r²SCAN run on amorphous InGaZnO4 of low density (4.75 g/cm³), O atom (bonded to 1 In, 1 Ga and 1 Zn; 3.27 Å from the defect) at interstitial H (charge -1; as a hydroxyl; nearest metals Zn at 2.5 Å, In at 2.7 Å, In at 2.7 Å, Ga at 2.9 Å and Ga at 3.6 Å) (remark: not checked against measurements; a learned potential made the glass; it may ionize in a larger cell; metals trap two of the electrons, and in HSE06 such forms are almost never as stable as charge +1; without the cell's charged background, about 0.2 eV higher per unit of positive charge; with the core hole its sign may differ) finished: initial-state O 1s core-level binding energy shift relative to the O average in the defect-free film = -0.21 eV, initial-state oxygen 1s core-electron binding energy minus that of the same atom without the defect = -0.12 eV